Simulation summary

BaCoOSe in Cmcm, orthorhombic; PET-OMat-S (machine-learned potential); VRH shear modulus G 25.57 GPa; E$_{Hill}$ 64.93 GPa
Al$_3$Sb$_2$P in I-4m2, tetragonal; PET-OMat-S (machine-learned potential); VRH shear modulus G 32.45 GPa; E$_{Hill}$ 81.75 GPa; c$_{11}$ 107.7 GPa; c$_{12}$ 22.39 GPa; c$_{13}$ 41.14 GPa; c$_{33}$ 85.27 GPa
CdI2-type HfSe$_2$; optB88-vdW; VRH shear modulus G 22.85 GPa; E$_{Hill}$ 56.30 GPa; c$_{11}$ 119.9 GPa; c$_{12}$ 24.90 GPa; c$_{13}$ 9.89 GPa
In$_3$Na$_5$O$_4$ in C2/m, monoclinic; SevenNet-0 (machine-learned potential); VRH shear modulus G 19.23 GPa; E$_{Hill}$ 49.65 GPa; ν$_{VRH}$ 0.291; polycrystalline longitudinal sound velocity 4.011 km/s; aggregate shear-wave velocity V$_S$ 2.178 km/s; elastic-constant Debye temperature T$_D$ 276.7 K